Computed values

DFT (LDA) run on YbPd₂Pt intermetallic (space group P4/mmm) finished: density of electronic states g(E) within roughly 0.4 eV on either side of the Fermi level = 0.791 states/eV per atom, formation energy referenced to the Pm3̄m phases of YbPt₃ and YbPd₃ = -3.515 meV per atom
DFT (r2SCAN) run on Rb3PoH (space group R-3m), neutral Rb interstitial, 35-atom cell finished: maximum atomic displacement in the host lattice = 0.798 Å
MS-PBEl run on MoSi₅C₆ (space group P3m1), antimony dopant on a silicon site (site 4 of 5), 1 out of 20 finished: density of electronic states g(E) within roughly 0.4 eV on either side of the Fermi level = 0.207 states/eV per atom
r²SCAN+D3(BJ)-ATM run on SrCa₅O₆ (strontium calcium oxide) (space group C2/m), (010) surface, 15.4 Å thin film finished: computed direct band gap = 2.695 eV
DFT-PBEsol run on SrMgSn (space group Pnma), (100) surface, 12.1 Å film finished: computed E_gap = 0.00 eV
DFT-PBEsol run on CaSbO4 (space group P-1) finished: average volume per atom = 14.2 Å^3/atom
hybrid DFT (HSE06) run on niobium digermanide (space group P3₂12), platinum dopant on a germanium site, 1 out of 18 finished: density of electronic states g(E) within roughly 0.4 eV on either side of the Fermi level = 0.289 states/eV per atom
hybrid DFT (HSE06) run on BaNbAs (barium niobium arsenide) (space group P4/nmm), neutral barium vacancy, 24-atom cell, μ_i = μ_i(pure element) (remark: doubtful: it includes the strain energy of another functional's geometry) finished: E_f = 2.19 eV